Calculated properties

Q: What does LAK give for Rb2RuBr6 [#225]?
A: The density of states within about 0.2 eV of the Fermi level is 0.682 states/eV per atom, the spin polarisation near the Fermi level is -100 % and the largest spin moment on one atom is 1.495 μB.

Q: What does DFT (PBEsol) give for Ta3Mo2 [#139]?
A: The density of states within about 0.2 eV of the Fermi level is 0.820 states/eV per atom, the shear modulus (Hill average) is 72.00 GPa, the Young's modulus (Hill average) is 196.1 GPa, the elastic constant C11 is 380.2 GPa, the elastic constant C12 is 158.4 GPa and the elastic constant C13 is 171.6 GPa.

Q: What does HSE06 hybrid DFT give for Mo5Al [#65]?
A: The density of states within about 0.2 eV of the Fermi level is 0.771 states/eV per atom.

Task: estimate the WC result for Ir2Cu [#139].
Answer: density of states within about 0.2 eV of the Fermi level 0.978 states/eV per atom and mean Fermi velocity 3.720 10⁵ m/s

Task: estimate the r2SCAN meta-GGA result for Sn7C3 [#44].
Answer: density of states within about 0.2 eV of the Fermi level 0.214 states/eV per atom

Q: What does SOGGA give for thallium phosphide (TlP) [#87] (under an applied pressure of 1 GPa)?
A: The density of states within about 0.2 eV of the Fermi level is 0.310 states/eV per atom.

Task: estimate the r2SCAN meta-GGA result for MgMoNi2C [#123].
Answer: density of states within about 0.2 eV of the Fermi level 0.628 states/eV per atom, spin polarisation near the Fermi level -66.80 %, shear modulus (Hill average) 89.48 GPa, Young's modulus (Hill average) 231.7 GPa, elastic constant C11 307.5 GPa and elastic constant C12 133.1 GPa

Q: What does HSE06 hybrid DFT give for Ti2Zr4N3 [#8]?
A: The density of states within about 0.2 eV of the Fermi level is 0.337 states/eV per atom.

Task: estimate the DFT (PBEsol) result for CoPt4 [#87].
Answer: density of states within about 0.2 eV of the Fermi level 1.343 states/eV per atom, spin polarisation near the Fermi level -18.00 %, shear modulus (Hill average) 96.34 GPa, Young's modulus (Hill average) 258.3 GPa, elastic constant C11 378.9 GPa and elastic constant C12 200.9 GPa

Q: What does LAK give for YLaAl2Si2 [#164] (at the lattice parameters of CaLaAl2Si2)?
A: The density of states within about 0.2 eV of the Fermi level is 0.293 states/eV per atom.

Q: What does r2SCAN+SOC give for hcp cadmium metal (under an applied pressure of 3 GPa)?
A: The density of states within about 0.2 eV of the Fermi level is 0.198 states/eV per atom and the mean Fermi velocity is 15.09 10⁵ m/s.

Task: estimate the r2SCAN meta-GGA result for Ca3AlO [#221] (+1% axial strain in the [110] direction).
Answer: density of states within about 0.2 eV of the Fermi level 0.634 states/eV per atom

Q: What does HSE06 hybrid DFT give for Ag2CuIn [P4/mmm]?
A: The density of states within about 0.2 eV of the Fermi level is 0.228 states/eV per atom and the mean Fermi velocity is 14.35 10⁵ m/s.

Q: What does WC give for CuAg [#129]?
A: The density of states within about 0.2 eV of the Fermi level is 0.284 states/eV per atom.

Task: estimate the DFT (PBEsol) result for Zr2VC2N [I4/mmm] (on the lattice of Zr2TaC2N).
Answer: density of states within about 0.2 eV of the Fermi level 0.584 states/eV per atom, spin polarisation near the Fermi level 17.76 %, largest spin moment on one atom 0.202 μB, Drude plasma energy (mean over directions) 4.659 eV, Drude plasma energy (in the basal plane) 4.293 eV and Drude plasma energy (along c) 5.317 eV

Task: estimate the r2SCAN meta-GGA result for Sm2Ag2ZnHgGa4 [C222].
Answer: density of states within about 0.2 eV of the Fermi level 0.886 states/eV per atom, spin polarisation near the Fermi level 51.16 % and largest spin moment on one atom 5.644 μB

Task: estimate the DFT (PBEsol) result for C5Sn3 [#160].
Answer: density of states within about 0.2 eV of the Fermi level 0.189 states/eV per atom

Q: What does SCAN+rVV10 give for CoPt2NiSi2 [#160] (ε_biax = +1.5% in the (0001) plane, all other strains zero)?
A: The density of states within about 0.2 eV of the Fermi level is 0.355 states/eV per atom, the energy relative to the unstrained cell is 10.08 meV/atom and the mean in-plane stress, positive in tension is 7.719 GPa.

Task: estimate the DFT-LDA result for Au2Al3 [#164].
Answer: density of states within about 0.2 eV of the Fermi level 0.279 states/eV per atom

Task: estimate the r2SCAN+SOC result for CuPt4 [#87] (ε_biax = -0.8% in the (001) plane).
Answer: density of states within about 0.2 eV of the Fermi level 1.081 states/eV per atom, energy relative to the unstrained cell 1.249 meV/atom and mean in-plane stress, positive in tension -1.709 GPa

Task: estimate the r2SCAN+SOC result for In4AlN2As3 [#160].
Answer: density of states within about 0.2 eV of the Fermi level 0.091 states/eV per atom

Task: estimate the HSE06 hybrid DFT result for Ta2WMoP4 [#25].
Answer: density of states within about 0.2 eV of the Fermi level 0.279 states/eV per atom

Q: What does HSE12 give for MgScAu2 [#225]?
A: The density of states within about 0.2 eV of the Fermi level is 0.395 states/eV per atom and the mean Fermi velocity is 9.380 10⁵ m/s.

Q: What does WC give for TiNiCo5 [#123]?
A: The density of states within about 0.2 eV of the Fermi level is 1.316 states/eV per atom, the spin polarisation near the Fermi level is -68.94 % and the largest spin moment on one atom is 1.600 μB.